Calculated properties

Compound, Case, Method, Remark, Result
bare Mo(110) surface, "reaction Ru(tmm)(CO)3 → Ru(tmm)(CO)2* + CO* (Ru(tmm)(CO)3 = tricarbonyl(trimethylenemethane)ruthenium) at a full inhibitor layer of aniline (bound by aniline → C6H6N* + ½ H2; 2.6 per nm²), 1.54 nm² cell, gas at 10 Pa", transition-state theory on rev-vdW-DF2//r2SCAN+rVV10, "not checked against measurements; from a constrained structure, not a true saddle; the inhibitors move aside, over an unknown barrier; the top may be a constrained point on the way into the layer; with estimated vibrations", "Arrhenius activation energy for reaction from the adsorbed state (250 °C) 1.08 eV; decadic logarithm of the rate coefficient in s⁻¹ for reaction out of the adsorbed state at 250 °C 0.4; base-10 logarithm of the reverse rate coefficient in s⁻¹ at 250 °C 4.5; log10 of the forward rate per site in s⁻¹ at 250 °C, ignoring the reverse reaction -9.9"
amorphous Al2O3 surface with an OH density of 7.2 nm⁻², "reaction O-H* + Hf(MeCp)2Me(OMe) → O-Hf(MeCp)2(OMe)* + CH4 (Hf(MeCp)2Me(OMe) = methoxo(methyl)bis(methylcyclopentadienyl)hafnium), 2.22 nm² cell, gas at 10 Pa", transition-state theory on r2SCAN+rVV10, this method missed its lab check on sticking probabilities; includes a rearrangement of the surface; one patch of a glass that a learned potential made; the slab has a lower form, Arrhenius activation energy for reaction from the adsorbed state (250 °C) 0.56 eV; log10 of the first-order pre-exponential factor for reaction of the adsorbed species in s⁻¹ at 250 °C 13.2; decadic logarithm of the rate coefficient in s⁻¹ for reaction out of the adsorbed state at 250 °C 7.8
amorphous SiO2 surface with an OH density of 4.1 nm⁻², "reaction [C2H3O2]* + Ti(NMe2)4 → NMe2* + [C2H3O2]Ti(NMe2)3 (Ti(NMe2)4 = tetrakis(dimethylamido)titanium) at a full inhibitor layer of acetic acid (bound by AcOH + OH* → C2H3O2* + H2O; 3.4 per nm²), 1.45 nm² cell, gas at 10 Pa", transition-state theory on HSE06-D3(BJ)//r2SCAN+rVV10, "not checked against measurements; from a constrained structure, not a true saddle; one patch of a glass that a learned potential made; the slab has a lower form; with estimated vibrations", Arrhenius activation energy for reaction from the adsorbed state (250 °C) 0.86 eV; decadic logarithm of the rate coefficient in s⁻¹ for reaction out of the adsorbed state at 250 °C 0.1; base-10 logarithm of the reverse rate coefficient in s⁻¹ at 250 °C 11.2; log10 of the reactive sticking coefficient at 250 °C -12.6
bare W(110) surface, "reaction Hf(NMe2)4 → C8H23HfN4* + H* (by C-H scission; Hf(NMe2)4 = tetrakis(dimethylamido)hafnium) at a full inhibitor layer of 3-hexyne (bound by hexyne → C6H9* + ½ H2; 3.4 per nm²), 1.48 nm² cell, gas at 10 Pa", transition-state theory on optB88-vdW//r2SCAN+rVV10, not checked against measurements; an unconfirmed saddle; with estimated vibrations, Arrhenius activation energy for reaction from the adsorbed state (250 °C) 1.61 eV; decadic logarithm of the rate coefficient in s⁻¹ for reaction out of the adsorbed state at 250 °C -7.0; log10 of the reactive sticking coefficient at 250 °C -18.3
amorphous Si3N4 with surface densities of 4.3 NH2 and 4.3 NH per nm², "reaction N-H* + HfCl4 → N-HfCl3* + HCl at a full inhibitor layer of CF3COOH (bound by CF3COOH + NH2* → C2O2F3* + NH3; 3.4 per nm²), 1.16 nm² cell, gas at 10 Pa", transition-state theory on optB88-vdW//r2SCAN+rVV10, "not checked against measurements; from a constrained structure, not a true saddle; its edge-sharing tetrahedra may be unusually reactive; one patch of a glass that a learned potential made; the slab has a lower form; with estimated vibrations", Arrhenius activation energy for reaction from the adsorbed state (250 °C) 1.34 eV; decadic logarithm of the rate coefficient in s⁻¹ for reaction out of the adsorbed state at 250 °C 0.2; base-10 logarithm of the reverse rate coefficient in s⁻¹ at 250 °C 11.3; log10 of the reactive sticking coefficient at 250 °C -8.9
amorphous Ta2O5 surface with an OH density of 4.7 nm⁻², "reaction C5H7O2* + H2 → Hacac + H* at a full inhibitor layer of acetylacetone (enol) (bound by Hacac + OH* → C5H7O2* + H2O; 3.1 per nm²), 1.27 nm² cell, gas at 10 Pa", transition-state theory on r2SCAN+rVV10, this method missed its lab check on layers' densities and losses; one patch of a glass that a learned potential made; the slab has a lower form, Arrhenius activation energy for reaction from the adsorbed state (250 °C) 1.12 eV; log10 of the first-order pre-exponential factor for reaction of the adsorbed species in s⁻¹ at 250 °C 10.3; decadic logarithm of the rate coefficient in s⁻¹ for reaction out of the adsorbed state at 250 °C -0.5; base-10 logarithm of the reverse rate coefficient in s⁻¹ at 250 °C 13.0; Arrhenius activation energy for desorption of the gaseous product at 250 °C 1.10 eV; log10 of the prefactor of desorption of the gaseous product in s⁻¹ at 250 °C 19.1
bare Ru(0001), "reaction HfCp2Cl2 → Hf(C5H5)2Cl* + Cl* (HfCp2Cl2 = dichlorobis(cyclopentadienyl)hafnium) at a full inhibitor layer of bis(dimethylamino)dimethylsilane (bound by SiMe2(NMe2)2 → SiC6H17N2* + ½ H2; 1.9 per nm²), less one molecule per cell,, 1.57 nm² cell, gas at 10 Pa", transition-state theory on optB88-vdW//r2SCAN+rVV10, "not checked against measurements; from a constrained structure, not a true saddle; with estimated vibrations", "Arrhenius activation energy for reaction from the adsorbed state (250 °C) 1.06 eV; decadic logarithm of the rate coefficient in s⁻¹ for reaction out of the adsorbed state at 250 °C 2.9; base-10 logarithm of the reverse rate coefficient in s⁻¹ at 250 °C 9.3; log10 of the forward rate per site in s⁻¹ at 250 °C, ignoring the reverse reaction 1.0"
amorphous HfO2 surface with an OH density of 6.7 nm⁻², "reaction O-H* + Hf(OtBu)4 → O-Hf(OtBu)3* + tBuOH (Hf(OtBu)4 = tetrakis(tert-butoxo)hafnium) at a full inhibitor layer of acetylacetone (enol) (bound by Hacac + OH* → C5H7O2* + H2O; 3.3 per nm²), less one molecule per cell,, 1.19 nm² cell, gas at 10 Pa", transition-state theory on ωB97M-V//r2SCAN+rVV10, "not checked against measurements; a surface atom is drawn up, over an unknown barrier; an unconfirmed saddle; crowded by its periodic images; one patch of a glass that a learned potential made; with estimated vibrations", Arrhenius activation energy for reaction from the adsorbed state (250 °C) 1.94 eV; decadic logarithm of the rate coefficient in s⁻¹ for reaction out of the adsorbed state at 250 °C -10.0
"H-terminated Si(100)-(2×1), one H per surface dimer atom", "reaction Si-H* + HfCp(OMe)3 → Si-OMe* + HfH(C5H5)(OMe)2 (HfCp(OMe)3 = (cyclopentadienyl)trimethoxohafnium), 1.18 nm² cell, gas at 10 Pa", transition-state theory on rev-vdW-DF2//r2SCAN+rVV10, this method missed its lab check on sticking probabilities; the saddle covers only part of the step, Arrhenius activation energy for reaction from the adsorbed state (250 °C) 0.67 eV; decadic logarithm of the rate coefficient in s⁻¹ for reaction out of the adsorbed state at 250 °C 5.0; base-10 logarithm of the reverse rate coefficient in s⁻¹ at 250 °C 10.3; log10 of the reactive sticking coefficient at 250 °C -10.3
clean TiN (100) facet, "reaction [C4H9S]* + Ru(dmbd)(CO)3 → [C4H9S]Ru(dmbd)(CO)2* + CO (Ru(dmbd)(CO)3 = tricarbonyl(2,3-dimethylbutadiene)ruthenium) at a full inhibitor layer of butanethiol (bound by BuSH → C4H9S* + ½ H2; 5.6 per nm²), 1.78 nm² cell, gas at 10 Pa", transition-state theory on rev-vdW-DF2//r2SCAN+rVV10, "not checked against measurements; from a constrained structure, not a true saddle; its electronic state is in doubt; the reference layer relaxed to a lower form; with estimated vibrations", Arrhenius activation energy for reaction from the adsorbed state (250 °C) 5.45 eV; decadic logarithm of the rate coefficient in s⁻¹ for reaction out of the adsorbed state at 250 °C -41.4
"Cu2O(100) model of the Cu native oxide, with 5.6 bridging OH sites per nm²", "reaction O-H* + Hf(NMe2)4 → O-Hf(NMe2)3* + HNMe2 (Hf(NMe2)4 = tetrakis(dimethylamido)hafnium) at a full inhibitor layer of aniline (bound by aniline + OH* → C6H6N* + H2O; 4.2 per nm²), less one molecule per cell,, 1.43 nm² cell, gas at 10 Pa", transition-state theory on rev-vdW-DF2//r2SCAN+rVV10, not checked against measurements; with estimated vibrations, Arrhenius activation energy for reaction from the adsorbed state (250 °C) 1.62 eV; decadic logarithm of the rate coefficient in s⁻¹ for reaction out of the adsorbed state at 250 °C -6.9; base-10 logarithm of the reverse rate coefficient in s⁻¹ at 250 °C 10.0; log10 of the reactive sticking coefficient at 250 °C -19.6
bare Co(0001) surface, "reaction Hf(NMe2)4 → C8H23HfN4* + H* (by C-H scission; Hf(NMe2)4 = tetrakis(dimethylamido)hafnium) at a full inhibitor layer of acetic acid (bound by AcOH → C2H3O2* + ½ H2; 6.8 per nm²), 1.47 nm² cell, gas at 10 Pa", transition-state theory on optB88-vdW//r2SCAN+rVV10, "not checked against measurements; the inhibitors move aside, over an unknown barrier; with estimated vibrations", Arrhenius activation energy for reaction from the adsorbed state (250 °C) 1.88 eV; decadic logarithm of the rate coefficient in s⁻¹ for reaction out of the adsorbed state at 250 °C -8.2; log10 of the reactive sticking coefficient at 250 °C -20.5
m-ZrO2(-111) hydroxylated with 4.5 bridging OH nm⁻², "reaction O-H* + Hf(NMe2)4 → O-Hf(NMe2)3* + HNMe2 (Hf(NMe2)4 = tetrakis(dimethylamido)hafnium) at a full inhibitor layer of trimethoxy(propyl)silane (bound by Si(nPr)(OMe)3 + H* → SiC5H13O2* + CH4O; 2.3 per nm²), 1.33 nm² cell, gas at 10 Pa", transition-state theory on ωB97M-V//r2SCAN+rVV10, "not checked against measurements; from a constrained structure, not a true saddle; with estimated vibrations", Arrhenius activation energy for reaction from the adsorbed state (250 °C) 3.67 eV; decadic logarithm of the rate coefficient in s⁻¹ for reaction out of the adsorbed state at 250 °C -28.3; log10 of the reactive sticking coefficient at 250 °C -41.3
"Si0.5Ge0.5(100)-(2×1), with one H on each dimer atom", "reaction BuSH → SBu* + H* (by S-H scission, opening one of the surface's Si-Ge bonds; BuSH = butanethiol), 1.22 nm² cell, gas at 10 Pa", transition-state theory on optB88-vdW//r2SCAN+rVV10, r2SCAN+rVV10 missed its lab check on sticking probabilities; a higher saddle may lie on the way; one random arrangement of the alloy; the saddle covers only part of the step, "Arrhenius activation energy for reaction from the adsorbed state (250 °C) 1.02 eV; decadic logarithm of the rate coefficient in s⁻¹ for reaction out of the adsorbed state at 250 °C 1.6; base-10 logarithm of the reverse rate coefficient in s⁻¹ at 250 °C -0.6; log10 of the forward rate per site in s⁻¹ at 250 °C, ignoring the reverse reaction -6.7"
"amorphous MoO3 with an OH density of 4.1 nm⁻², as a model of native Mo oxide", "reaction O-H* + MoO2(acac)2 → O-MoO2(acac)* + Hacac (MoO2(acac)2 = bis(acetylacetonato)dioxomolybdenum), 1.46 nm² cell, gas at 10 Pa", transition-state theory on HSE06-D3(BJ)//r2SCAN+rVV10, "r2SCAN+rVV10 missed its lab check on sticking probabilities; from a constrained structure, not a true saddle; one patch of a glass that a learned potential made; with estimated vibrations", Arrhenius activation energy for reaction from the adsorbed state (250 °C) 1.55 eV; decadic logarithm of the rate coefficient in s⁻¹ for reaction out of the adsorbed state at 250 °C -3.8; base-10 logarithm of the reverse rate coefficient in s⁻¹ at 250 °C 1.6; log10 of the reactive sticking coefficient at 250 °C -7.6
bare Cu(111) surface, "reaction Ru(tmm)(CO)3 → Ru(tmm)(CO)2* + CO* (Ru(tmm)(CO)3 = tricarbonyl(trimethylenemethane)ruthenium) at a full inhibitor layer of trichloro(propyl)silane (bound by Si(nPr)Cl3 → SiC3H7Cl2* + Cl*; 2.0 per nm²), less one molecule per cell,, 1.48 nm² cell, gas at 10 Pa", transition-state theory on rev-vdW-DF2//r2SCAN+rVV10, "not checked against measurements; a higher saddle may lie on the way; the inhibitors move aside, over an unknown barrier; with estimated vibrations", "Arrhenius activation energy for reaction from the adsorbed state (250 °C) 0.47 eV; decadic logarithm of the rate coefficient in s⁻¹ for reaction out of the adsorbed state at 250 °C 8.5; base-10 logarithm of the reverse rate coefficient in s⁻¹ at 250 °C 5.6; log10 of the forward rate per site in s⁻¹ at 250 °C, ignoring the reverse reaction 0.9"